DFT results

orthorhombic GeSr<sub>4</sub>Zn<sub>3</sub> (Amm2), spin-orbit: if heavy
functional: r2SCAN
resistivity at 300 K of a square wire 8 nm wide in r2SCAN, with any correction for spin-orbit coupling: 48.4 μΩ cm

(100) D03 Fe<sub>3</sub>Ga surface (Fm-3m)
functional: r2SCAN
work function: 4.19 eV